{"compound": "NbHf2", "space_group": "P-3m1, no. 164", "method": "r2SCAN", "remark": "doubtful: it includes the strain energy of another functional's geometry", "heat of formation [eV per atom]": 0.16}
{"compound": "MoW3Si8", "space_group": "C2/m, no. 12", "method": "PBEsol", "heat of formation [eV per atom]": -0.49}